According to r2SCAN, Pb2TiSnO6 (space group P4/mmm) has a density of 8.706 g/cm³, a mean distance to the nearest neighbour of 2.148 Å, a lattice constant a of 5.664 Å, a lattice constant c of 4.025 Å and a mean distance from the Pb site to its 12 nearest neighbours of 2.837 Å.

At the r2SCAN level, PbGe9 (space group Imm2) shows a density of 5.854 g/cm³, a mean distance to the nearest neighbour of 2.482 Å, a lattice constant a of 4.092 Å, a lattice constant b of 20.53 Å, a lattice constant c of 5.813 Å and a mean distance from the Pb site to its 4 nearest neighbours of 2.679 Å.

According to PBEsol, B2Al4PAs5 (space group Cm) has a density of 3.877 g/cm³, a mean distance to the nearest neighbour of 2.224 Å, a lattice constant a of 14.16 Å, a lattice constant b of 3.712 Å, a lattice constant c of 9.034 Å and a β of the conventional cell of 105.1 °.

At the PBE level, GaAl2Sb3 (space group P-3m1) shows a density of 5.606 g/cm³, a mean distance to the nearest neighbour of 2.878 Å, a lattice constant a of 4.089 Å, a lattice constant c of 20.01 Å and a mean distance from the Sb site to its 6 nearest neighbours of 2.890 Å.

According to PBE, fcc Ir has a density of 22.10 g/cm³, a mean distance to the nearest neighbour of 2.734 Å, a lattice constant a of 3.866 Å and a mean distance from the Ir site to its 12 nearest neighbours of 2.734 Å. Experiment gives it a density of 22.4 g/cm³ (from specific gravity) and a = 3.839 Å (fcc, synthetic).

At the r2SCAN level, GeAs2S2Te2 (space group Imm2) shows a density of 5.082 g/cm³, a mean distance to the nearest neighbour of 2.423 Å, a lattice constant a of 5.427 Å, a lattice constant b of 5.728 Å, a lattice constant c of 11.39 Å and a mean distance from the As site to its 6 nearest neighbours of 2.821 Å.

According to PBE, MgGa2SiO6 (space group P-6m2) has a density of 4.575 g/cm³, a mean distance to the nearest neighbour of 1.837 Å, a lattice constant a of 3.190 Å and a mean distance from the Ga site to its 3 nearest neighbours of 1.949 Å.

At the r2SCAN level, FeNiSi4 (space group P4/mmm) shows a density of 4.929 g/cm³, a mean distance to the nearest neighbour of 2.303 Å, a lattice constant a of 3.775 Å, a lattice constant c of 5.364 Å and a mean distance from the Fe site to its 8 nearest neighbours of 2.297 Å.

According to PBE, K3SbS4 (space group R3c) has a density of 2.487 g/cm³, a mean distance to the nearest neighbour of 2.689 Å, a lattice constant a of 11.43 Å, a lattice constant c of 13.00 Å and a mean distance from the S site to its first shell of neighbours of 2.373 Å.

At the PBEsol level, IrCoNiSi6 (space group Imm2) shows a density of 6.531 g/cm³, a mean distance to the nearest neighbour of 2.321 Å, a lattice constant a of 3.824 Å, a lattice constant b of 5.527 Å, a lattice constant c of 11.51 Å and a mean distance from the Ir site to its 8 nearest neighbours of 2.441 Å.

At the PBEsol level, rock salt CdSe shows a density of 7.128 g/cm³, a mean distance to the nearest neighbour of 2.814 Å, a lattice constant a of 5.629 Å and a mean distance from the Cd site to its 6 nearest neighbours of 2.814 Å. In experiments on CdSe (wurtzite, P63mc), the density is 5.63 g/cm³.

At the PBEsol level, BaSrAu10 (space group P6/mmm) (-0.8% uniaxial strain along [0001]) shows a density of 14.48 g/cm³ and a mean transverse strain of 0.324 %.

According to PBEsol, Sn2InN (space group P63/mmc) has a density of 7.568 g/cm³, a mean distance to the nearest neighbour of 2.618 Å, a lattice constant a of 3.274 Å, a lattice constant c of 17.31 Å and a mean distance from the Sn site to its 3 nearest neighbours of 2.400 Å.

At the PBEsol level, Ag2YPS4 (space group C2/m) shows a density of 5.237 g/cm³, a mean distance to the nearest neighbour of 2.558 Å, a lattice constant a of 12.01 Å, a lattice constant b of 3.767 Å, a lattice constant c of 6.654 Å and a β of the conventional cell of 102.2 °.

At the PBEsol level, Al5InGa2Sb2As6 (space group Pm) shows a density of 4.502 g/cm³, a mean distance to the nearest neighbour of 2.491 Å, a lattice constant a of 5.830 Å, a lattice constant b of 4.136 Å, a lattice constant c of 16.56 Å and a β of the conventional cell of 90.18 °.

At the PBE+D3(BJ) level, SnNbSe2Te2 (space group P3m1) shows a density of 6.776 g/cm³, a mean distance to the nearest neighbour of 2.770 Å, a lattice constant a of 3.587 Å, a lattice constant c of 13.74 Å and a mean distance from the Sn site to its 6 nearest neighbours of 2.963 Å.

According to PBEsol, In5P3Bi2 (space group I-4m2) has a density of 6.025 g/cm³, a mean distance to the nearest neighbour of 2.644 Å, a lattice constant a of 4.377 Å, a lattice constant c of 31.22 Å and a mean distance from the Bi site to its 4 nearest neighbours of 2.841 Å.

According to PBEsol, VTiC2 (space group P-6m2) has a density of 4.641 g/cm³, a mean distance to the nearest neighbour of 2.023 Å, a lattice constant a of 3.505 Å, a lattice constant c of 4.131 Å and a mean distance from the V site to its 5 nearest neighbours of 2.040 Å.

At the PBE level, ordered Ga0.5In1.5O3 (space group R3) shows a density of 6.826 g/cm³, a mean distance to the nearest neighbour of 2.077 Å, a lattice constant a of 5.455 Å, a lattice constant c of 14.45 Å and a mean distance from the Ga site to its 6 nearest neighbours of 2.057 Å.

At the PBE level, L12 Pd3Au shows a density of 13.45 g/cm³, a mean distance to the nearest neighbour of 2.825 Å, a lattice constant a of 3.995 Å and a mean distance from the Pd site to its 12 nearest neighbours of 2.825 Å.

According to PBEsol, half-Heusler MgCuSb (space group F-43m) (+1.5% biaxial strain in the (001) plane) has a density of 5.836 g/cm³, a mean distance to the nearest neighbour of 2.686 Å, a shortest distance from Mg to its first shell of neighbours of 2.686 Å, a longest distance from Mg to its first shell of neighbours of 2.686 Å and a strain normal to the (001) plane of -1.235 %.

At the PBEsol level, HfN (space group P63/mmc) (initially NiAs-type) shows a density of 13.58 g/cm³, a mean distance to the nearest neighbour of 2.280 Å, a lattice constant a of 3.114 Å, a lattice constant c of 5.608 Å and a shortest distance from Hf to another atom of 2.280 Å. Experimentally, HfN (Fm-3m) has a density of 13.8 g/cm³.

At the PBEsol level, rock-salt TiN (space group Fm-3m) (-0.75% biaxial strain in the (001) plane) shows a density of 5.587 g/cm³, a mean distance to the nearest neighbour of 2.087 Å, a shortest distance from Ti to its first shell of neighbours of 2.087 Å, a longest distance from Ti to its first shell of neighbours of 2.111 Å and a strain normal to the (001) plane of 0.351 %. Experimentally, unstrained TiN (Fm-3m) has a density of 5.43 g/cm³ (theoretical density).

According to PBEsol, SrHf3O6 (space group R32) has a density of 9.380 g/cm³, a mean distance to the nearest neighbour of 2.081 Å, a lattice constant a of 5.883 Å, a lattice constant c of 12.74 Å and a mean distance from the Hf site to its first shell of neighbours of 2.127 Å.

At the r2SCAN level, W2CSi (space group R-3m) shows a density of 13.44 g/cm³, a mean distance to the nearest neighbour of 2.280 Å, a lattice constant a of 2.902 Å, a lattice constant c of 20.72 Å and a mean distance from the W site to its 3 nearest neighbours of 2.138 Å.

At the PBE+D3(BJ) level, B4N3Sb (space group Imm2) shows a density of 3.206 g/cm³, a mean distance to the nearest neighbour of 1.493 Å, a lattice constant a of 2.650 Å, a lattice constant b of 12.90 Å, a lattice constant c of 6.274 Å and a mean distance from the Sb site to its 3 nearest neighbours of 2.309 Å.

At the PBEsol level, SiO2 (space group I41/amd) shows a density of 3.853 g/cm³, a mean distance to the nearest neighbour of 1.762 Å, a lattice constant a of 3.501 Å, a lattice constant c of 8.449 Å and a shortest distance from Si to another atom of 1.762 Å. As measured, SiO2 (amorphous, fused quartz) has a density of 2200 kg/m³ (298 K).

According to PBEsol, NaAg2BN2 (space group I4/mmm) has a density of 5.489 g/cm³, a mean distance to the nearest neighbour of 1.935 Å, a lattice constant a of 3.996 Å, a lattice constant c of 10.52 Å and a mean distance from the Na site to its 20 nearest neighbours of 3.138 Å.

At the PBEsol level, PbTiO3 (space group P4mm) shows a density of 8.041 g/cm³, a mean distance to the nearest neighbour of 1.998 Å and a lattice constant a of 3.873 Å. When PbTiO3 (P4mm) is measured, the density is 7.9 g/cm³ (single crystal) and a = 3.9, c = 4.14 Å (tetragonal perovskite (E2_1)).

According to PBEsol, ordered CdS0.5Se0.5 (space group R-3m) has a density of 6.657 g/cm³, a mean distance to the nearest neighbour of 2.747 Å, a lattice constant a of 3.894 Å, a lattice constant c of 38.27 Å and a mean distance from the Cd site to its 6 nearest neighbours of 2.757 Å.

According to PBEsol, LiMg2O4 (space group Imma) has a density of 2.696 g/cm³, a mean distance to the nearest neighbour of 1.837 Å, a lattice constant a of 5.711 Å, a lattice constant b of 6.481 Å, a lattice constant c of 7.957 Å and a mean distance from the Mg site to its first shell of neighbours of 2.094 Å.

At the PBE level, Ag2CO3 (space group C2/c) shows a density of 5.021 g/cm³, a mean distance to the nearest neighbour of 1.563 Å, a lattice constant a of 7.763 Å, a lattice constant b of 9.495 Å, a lattice constant c of 6.257 Å and a β of the conventional cell of 127.7 °. Experiment gives Ag2CO3 (P21/m) a density of 6.08 g/cm³ (298 K).